{"compound": "Pd5AgAu2", "space_group": "Cmmm, no. 65", "method": "DFT (PBEsol)", "volume per atom [A^3/atom]": 15.4}
{"compound": "MgScZr", "space_group": "I4mm", "system": "(110) surface, 11.3 Å film", "method": "DFT-LDA", "N(E) within ~0.2 eV of E_F [states/eV per atom]": 1.256}